DFT results

* Ta6V7 (R-3m), (10-11) surface, 8.5 Å film: DFT (PBEsol) density of states within about 0.2 eV of the Fermi level 1.277 states/eV per atom
* Al2NiCoIr2Hf2 (No. 115): TM net moment 0.15 μB per atom
* Al2Ga3ScN6 (No. 146), P_N center (site 2 of 4), 1/24 substitution: r2SCAN meta-GGA lattice constant a 5.635 Å, lattice constant c 15.41 Å, mean distance from the doped site to its 4 nearest neighbours 2.266 Å, change in volume per atom 2.648 %
* Zn4Mg8Sr (No. 139), neutral N_i center, 52-atom supercell, referenced to the pure elements: PET-OMat-S (machine-learned potential) defect formation energy -1.81 eV